Simulation summary

| Compound | Space group | System | Method | Lowest optical phonon at the zone centre (negative if imaginary) [cm⁻¹] |
|---|---|---|---|---|
| niobium disulfide | R-3m | at 0.5 GPa | DFT-LDA | 236.0 |
| AgNCO | Cmcm | -0.8% biaxial strain in the (010) plane | r2SCAN+D3(BJ) | 19.07 |
| NaLiBe2Sb2 | P-3m1 | +1.2% uniaxial strain along [11-20] | AM05 | 47.30 |
| Mn2C | I4/mcm | on the lattice of Mn2B | DFT (PBEsol) | -279.1 |
| ordered Sc0.75Ga0.25N | Pmmn | - | DFT (PBEsol) | -38.99 |
| YSc2Ga2N5 | I4/mmm | - | SevenNet-0 (machine-learned potential) | -142.5 |
| TaNbWMo | I4/mmm | -1.5% biaxial strain in the (001) plane | HSE06 hybrid DFT | 119.8 |
| Fe3Zn | P-6m2 | - | MACE-MPA-0 (machine-learned potential) | 38.04 |